Computed values

At the LAK on r²SCAN geometries level, an H atom (of a hydroxyl; nearest O at 1.017 and 1.54 Å; its O has Ga at 1.84 Å (which has 4 O), Ga at 1.99 Å (3 O)) at interstitial H (charge -1; as a hydroxyl; nearest metals Ga at 2.4 Å, Ga at 2.4 Å, Zn at 2.5 Å, In at 3.1 Å and In at 3.2 Å) in InGaZnO4 (amorphous, quench rate = 3 K/ps) (remark: such values missed their lab check, which had only other elements; a learned potential made the glass; metals trap two of the electrons, and in HSE06 such forms are almost never as stable as charge +1; includes a lasting rearrangement of the glass) shows a ²H quadrupole coupling constant C_Q of 0.155 MHz and an EFG asymmetry parameter η of 0.10.